## Sb2Te3 in P-3c1
r2SCAN+D4 results
barrier to sliding: 0.75 meV/Å²
barrier to sliding, at the harder gap if there are two: 0.75 meV/Å²

## AlZr3Si2Se3 in Pmmn
r2SCAN results
mean surface energy of the equilibrium shape: 0.55 J/m²
share of the equilibrium shape on its main form of face: 72 %
flatness of the equilibrium shape: 5.13
elongation of the equilibrium shape: 1.03
sphericity of the equilibrium shape: 0.61
formation energy of a 5 nm particle: -1.019 eV per atom

## Sr2Mg2Sb2Te in R-3m
HSE06 results
calculated band gap: 1.67 eV

## LuAsO4 in I41/amd
derived from a search for surface states (r2SCAN) results
share of the crystal's semilocal gap that the face keeps: 90 %

## LiBa4SbTe3 in P3m1
a fit to the RPA's screening (on r2SCAN's bands) results
inverse range of the screening: 1.13 Å⁻¹

## SmZnAsO in R-3m
the study of doping limits (r2SCAN, against HSE06's band edges) results
p-type doping limit above the valence-band top: -1.07 eV
n-type doping limit below the conduction-band bottom: 0.64 eV

## NbWCo2BC in Pmc21
PBEsol results
formation energy: -0.40 eV/atom

## L21 Ru2TaAl
r2SCANh results
calculated least direct gap: 0.94 eV
density: 11.82 g/cm³
energy above competing phases: -239 meV/atom

## Y5Rh4 in Pnma, (120) surface
r2SCAN results
work function: 3.17 eV

## MnAlSi62 in R3m
r2SCAN results
net magnetic moment: 0.00 μB/atom

## Ni6B5 in C2/c
r2SCAN results
volume: 8.1 Å³/atom

## Mn3FeTa2N6 in P21
r2SCAN results
density: 7.24 g/cm³
energy above competing phases: 69 meV/atom
cohesive energy: 5.69 eV/atom

## CsNbN2 in I-42d
HSE06 results
calculated band gap: 2.63 eV

## PdW4Mo3S14 in R3
r2SCAN+rVV10 results
volume: 18.7 Å³/atom

## La3Bi5O8I4Cl4 in Pmm2, Pb atom occupying a Bi lattice site
the study of a defect (r2SCAN+rVV10, against HSE06's band edges, with one trapped carrier's self-interaction removed) results
defect's formation energy in mid-gap, under the growth that favours it: 0.48 eV

## (001)-oriented V3Ru2Au2 surface in I4/mmm
r2SCAN results
adsorption energy of whole H2O in r2SCAN: -0.22 eV

## La6Zn2O6Te2Se3 in I-4m2, As atom occupying a Se lattice site
the study of a defect in DD-RSH-CAM (on r2SCAN's structures) results
defect's acceptor level by DD-RSH-CAM, above the valence-band top: 0.06 eV
defect's deepest level by DD-RSH-CAM, from the nearer band edge: 0.06 eV

## HfGe2 in P4/nmm
r2SCAN results
density: 9.63 g/cm³
energy above competing phases: 189 meV/atom
cohesive energy: 5.00 eV/atom
states at Fermi level: 0.58 per eV per atom

## Ru2GeSi in Pmma
r2SCAN results
bulk modulus: 254 GPa

## (100)-oriented Rh2O3(II)-type Cr2O3 surface
r2SCAN results
adsorption energy of whole H2 in r2SCAN: -0.26 eV

## MnMoO4 in R-3
r2SCAN+U+rVV10 results
shear modulus: 25 GPa
Young's modulus: 64 GPa

## AgB3O5 in Pna21, (210) surface
r2SCAN results
ionization energy: 6.07 eV

## Ca3N2 in C2/m
r2SCAN results
shear modulus: 25 GPa
Young's modulus: 66 GPa

## SmTa26BC26 in P-3m1
r2SCAN results
shear modulus: 223 GPa
Young's modulus: 544 GPa